Computed values

According to r2SCAN meta-GGA, Mg6CuAg2In2Al (space group #123) has a net spin moment of 0.0 μB/atom.
According to r2SCAN meta-GGA, RuGaAl (space group #123) has a net spin moment of 0.0 μB/atom.
According to r2SCAN meta-GGA, NdYbHf2Si8C3N11 (space group P1) (remark: 4f moments left out) has a net spin moment of 0.0 μB/atom.
At the r2SCAN meta-GGA level, La2YPo3 (space group #164) shows a net spin moment of 0.0 μB/atom.
At the r2SCAN meta-GGA level, Na2CS3 (space group #15) shows a net spin moment of 0.0 μB/atom.
At the r²SCAN+rVV10 level, Cd2Se3S (space group #4) shows a net spin moment of 0.0 μB/atom.
At the r²SCAN+rVV10 level, ZrTeSe2 (space group P-1) shows a net spin moment of 0.0 μB/atom.
At the PBE0 level, Ra6TmAc(BO3)6 (space group #148) (remark: 4f moments left out) shows a net spin moment of 0.0 μB/atom.
According to r2SCAN meta-GGA, ScHfZrN3 (space group #44) has a net spin moment of 0.0 μB/atom.
According to r²SCAN+rVV10, BaZrPo3 (space group #62) has a net spin moment of 0.0 μB/atom.
At the GGA-PBEsol level, Pu2C3-type Th2C3 shows a net spin moment of 0.0 μB/atom.
According to r²SCAN+rVV10, Na3TlF6 (space group #146) has a net spin moment of 0.0 μB/atom.
According to HSE06 hybrid DFT, BeWO4 (space group #216) has a net spin moment of 0.0 μB/atom.
At the r2SCAN meta-GGA level, CoAl5Te3O18 (space group #35) shows a net spin moment of 0.0 μB/atom.
At the r2SCAN meta-GGA level, C40 TaSi2 (space group #180) shows a net spin moment of 0.0 μB/atom.
At the r²SCAN+D4 level, GaSbTe (space group #166) shows a net spin moment of 0.0 μB/atom.
According to r²SCAN+rVV10, Sr4BiO3 (space group R-3m) has a net spin moment of 0.0 μB/atom.
At the r²SCAN+D4 level, PtGa2V2Te7 (space group P3m1) (remark: the magnetic order is undecided) shows a net spin moment of 0.4 μB/atom.
At the r2SCAN meta-GGA level, KBa11Ru3OsH24O3F (space group #6) shows a net spin moment of 0.0 μB/atom.
According to r2SCAN meta-GGA, α-CaF2 has a net spin moment of 0.0 μB/atom.
According to r2SCAN meta-GGA, Dy3NiGe2 (space group #62) (remark: 4f moments left out; the magnetic order is undecided) has a net spin moment of 0.1 μB/atom.
At the GGA-PBEsol level, La3Mg2N4 (space group #166) shows a net spin moment of 0.0 μB/atom.
According to r2SCAN meta-GGA, CsLiS (space group #129) has a net spin moment of 0.0 μB/atom.
At the r2SCAN meta-GGA level, CaAs2O6 (space group #15) shows a net spin moment of 0.0 μB/atom.
According to r²SCAN+rVV10, GaAlTe2 (space group #186) has a net spin moment of 0.0 μB/atom.
At the r2SCAN meta-GGA level, Cu4Mg2HfTiO8 (space group #5) shows a net spin moment of 0.0 μB/atom.
According to r2SCAN meta-GGA, La2YCu2O4Se2 (space group #139) has a net spin moment of 0.0 μB/atom.
According to r²SCAN+rVV10, InSb3O6 (space group #5) has a net spin moment of 0.0 μB/atom.
At the r2SCAN meta-GGA level, MgCoGa4 (space group #51) shows a net spin moment of 0.0 μB/atom.
At the r2SCAN meta-GGA level, W13Mo3 (space group Amm2) shows a net spin moment of 0.0 μB/atom.
At the r²SCAN+U level, MgVSiO4 (space group #62) shows a net spin moment of 0.0 μB/atom.
At the r2SCAN meta-GGA level, ZnSc5N6 (space group #160) (remark: the magnetic order is undecided) shows a net spin moment of 0.1 μB/atom.